We ran MACE-MPA-0 (machine-learned potential) on zinc incorporated on the gold sublattice (Zn_Au) (next to 9 Au and 3 Cu) in Au5Cu (P-62m, no. 189) (1 in 30) and found that its substitution energy is -0.44 eV.

When nitrogen incorporated on the oxygen sublattice (N_O) (next to 2 Cu) in YCuO3 (Pbcm, no. 57) (1 in 24) is calculated with TM (remark: doubtful: it includes the strain energy of another functional's geometry), the substitution energy is 4.06 eV.